Simulation summary

Compound & Space group & Functional & Remark & Enthalpy of formation [eV/atom] \\
\hline
Sr2TiPd3As4 & P-4m2 & optB86b-vdW & doubtful: it includes the strain energy of another functional's geometry & -0.84 \\
tetragonal Pb3Sn2SSe4 & I4/mmm, No. 139 & r2SCAN & - & -0.57 \\
orthorhombic Nb2Sn3Pb & Fdd2, No. 43 & PBEsol & - & -0.12 \\
monoclinic CsTiTe2 & C2/c, No. 15 & HSE06 & - & -1.10 \\
rhombohedral La3Fe2Sb3O14 & R-3m, No. 166 & r2SCAN & - & -2.42 \\
monoclinic lanthanum oxyorthosilicate (La2SiO5) & P2_1/c, No. 14 & r2SCAN & - & -3.61 \\
orthorhombic Ru2Co3 & Immm, No. 71 & r2SCAN+rVV10 & doubtful: it includes the strain energy of another functional's geometry & 0.14 \\
orthorhombic TiNb3Si2 & Fmm2, No. 42 & mBEEF & - & -0.59 \\